RPBE//rev-vdW-DF2 run on the reaction Mo((CH3)3CN)2(N(CH3)2)2* → Mo((CH3)3CN)2(N(CH3)2)* + N(CH3)2* on Mo(110) precovered with 1.1 (CH3)3CN per nm², 1.75 nm² cell (remark: the barrier may be far too high, as the top wasn't joined to the reactant; no saddle, as the path falls straight to the products) finished: E_max(proposed path) − E(gas-phase reactant) = 0.75 eV
rev-vdW-DF2 run on the reaction SiH3OC(CH3)(CHC(CH3)(O))* → SiH2OC(CH3)(CHC(CH3)(O))* + H* on Ru(10-15) (remark: this method missed its lab check; it probably has a faster way to split; no saddle, as the path falls straight to the products; a reactant or product has no intact minimum) finished: E_max(proposed path) − E(gas-phase reactant) = -1.52 eV